DFT results

Compound	Space group	Case	Functional	Remark	Result
m-O2Zr	-	La(Zr)–Cl(O) pair, charge +2, on the O site with 3 Zr at 2.05 to 2.16 Å, atom: Zr with 6 O at 2.01 to 2.22 Å and 1 Cl at 2.51 Å, 2.4 Å from the defect	HSE06 ΔSCF on r2SCAN geometries	such values missed their lab check, which had only other elements	core-level Zr 3d binding-energy shift (relative to the perfect crystal) 0.61 eV
orthorhombic Hf0.5Zr0.5O2(100) on amorphous SiO2	-	Zr atom (bonded to 6 O at 2.03 to 2.29 Å and 1 H at 2.15 Å; bonded to the added H; 1.1 Å into the orthorhombic Hf0.5Zr0.5O2 from the interface) at interstitial H (charge -1; 0.4 Å into the amorphous SiO2 from the interface) in a stack	PBEsol ΔSCF on HSE06 geometries	atoms' shifts narrowly missed their lab check; one small model of the interface; the alloy is an ordered stand-in	core-level Zr 3d binding-energy shift (relative to the mean line inside the orthorhombic Hf0.5Zr0.5O2 without the defect) -0.23 eV; final-state (screening) part of the Zr 3d shift (relative to the mean line inside the orthorhombic Hf0.5Zr0.5O2 without the defect) 0.09 eV
zircon-type O4SiZr	-	V(O)–La(Zr) pair, charge +1, atom: Zr with 7 O at 2.05 to 2.41 Å, 2.5 Å from the defect	r2SCAN ΔSCF	such values missed their lab check, which had only other elements	core-level Zr 3d binding-energy shift (relative to the perfect crystal) 0.48 eV; initial-state part of the Zr 3d shift (relative to the perfect crystal) 0.44 eV; final-state (screening) part of the Zr 3d shift (relative to the perfect crystal) 0.04 eV
TiN(001)/a-ZrO2/TiN(001) stack with 5.2 extra O atoms per nm²	-	Zr atom (bonded to 6 O at 2.08 to 2.25 Å and 1 N at 2.72 Å; 1.9 Å from the defect's centre; 2.7 Å into the amorphous ZrO2 from the electrode's outer plane) at an O vacancy (2.0 Å into the amorphous ZrO2 from the electrode's outer plane) in a stack	LAK ΔSCF on r2SCAN geometries	atoms' shifts narrowly missed their lab check; one small model of the interface; includes a wider rearrangement of the stack; atoms move off their sites; the defect has rebonded away from its first site; a final state screened by an electron from the metal, up to 1 eV under the poorly screened one; the shift's zero is unsure by a few tenths of an eV	core-level Zr 3d binding-energy shift (relative to the mean line 3 to 5.5 Å from the metal in the amorphous ZrO2 without the defect) 0.12 eV
HfO4Zr	Pc, no. 7	V(O)–Ta(Hf) pair, polar orthorhombic phase, Hf and Zr in alternate (001) planes, charge -1, on the O site with 2 Hf at 2.12 to 2.24 Å and 2 Zr at 2.15 to 2.26 Å, atom: Zr with 6 O at 2.06 to 2.27 Å, 2.1 Å from the defect	HSE06 ΔSCF on r2SCAN geometries	such values missed their lab check, which had only other elements	core-level Zr 3d binding-energy shift (relative to the perfect crystal) -1.94 eV